First-principles data

DFT (r2SCAN) run on hexagonal ordered Rb0.5Na0.5LuO2 in P63/mmc finished: net magnetic moment μ = 0.00 μB per atom
DFT (r2SCAN) run on cubic PtAg3 in Pm-3m finished: heat of formation = -0.02 eV atom⁻¹